r2SCAN meta-GGA run on TiPd5Ge in P4/mmm finished: closest Pd–Ge contact distance = 2.51 angstrom, closest Pd–Pd contact distance = 2.75 angstrom, closest Ti–Pd contact distance = 2.75 angstrom
r²SCAN+U run on Mn2Yb5O12 in C2/m finished: closest Mn–O contact distance = 1.87 angstrom, closest Yb–O contact distance = 2.22 angstrom
r2SCAN meta-GGA run on Cu5PtPd6 in P2/m finished: closest Pd–Cu contact distance = 2.61 angstrom, closest Pd–Pt contact distance = 2.68 angstrom
r²SCAN+rVV10 run on Bi4CuRh3Sr2 in P-4m2 finished: closest Rh–Bi contact distance = 2.66 angstrom, closest Cu–Bi contact distance = 2.72 angstrom, closest Sr–Rh contact distance = 3.50 angstrom
r²SCAN+U run on SrMn3As3O12 in Imma finished: closest As–O contact distance = 1.67 angstrom, closest Mn–O contact distance = 1.95 angstrom, closest Sr–O contact distance = 2.64 angstrom
r2SCAN meta-GGA run on HfTa2Fe9 in R-3m finished: closest Fe–Fe contact distance = 2.38 angstrom, closest Ta–Fe contact distance = 2.79 angstrom, closest Hf–Fe contact distance = 2.81 angstrom
r2SCAN meta-GGA run on In2Li3Na3F12 garnet finished: closest Li–F contact distance = 1.85 angstrom, closest In–F contact distance = 2.08 angstrom, closest Na–F contact distance = 2.41 angstrom
r2SCAN meta-GGA run on Ba3Al2Ge3 in Cmcm finished: closest Al–Ge contact distance = 2.59 angstrom, closest Ba–Ge contact distance = 3.15 angstrom
r2SCAN meta-GGA run on MnVNb in Amm2 finished: closest V–Mn contact distance = 2.40 angstrom, closest Mn–Mn contact distance = 2.46 angstrom, closest V–V contact distance = 2.46 angstrom, closest Nb–V contact distance = 2.87 angstrom
r2SCAN meta-GGA run on Hf2TiAu in P4/mmm finished: closest Hf–Au contact distance = 2.96 angstrom, closest Hf–Ti contact distance = 2.98 angstrom
r2SCAN meta-GGA run on Sn2Cu6Ca in P4/mmm finished: closest Cu–Cu contact distance = 2.50 angstrom, closest Cu–Sn contact distance = 2.59 angstrom, closest Ca–Sn contact distance = 3.34 angstrom
r2SCAN meta-GGA run on ZnFeY2C in P4/mmm finished: closest Fe–C contact distance = 1.86 angstrom, closest Y–C contact distance = 2.48 angstrom, closest Y–Zn contact distance = 3.10 angstrom
r²SCAN+rVV10 run on AuBa2As2 in C2/m finished: closest As–As contact distance = 2.52 angstrom, closest Au–As contact distance = 2.58 angstrom, closest Ba–As contact distance = 3.31 angstrom
r2SCAN meta-GGA run on Be2LiNaF6 in C2/c finished: closest Be–F contact distance = 1.52 angstrom, closest Li–F contact distance = 1.85 angstrom, closest Na–F contact distance = 2.21 angstrom
r2SCAN meta-GGA run on Cr2MnGeS6 in R3 finished: closest Cr–S contact distance = 2.37 angstrom, closest Ge–S contact distance = 2.39 angstrom, closest Mn–S contact distance = 2.46 angstrom
r2SCAN meta-GGA run on La2PtO4 in I4/mmm finished: closest Pt–O contact distance = 2.03 angstrom, closest La–O contact distance = 2.38 angstrom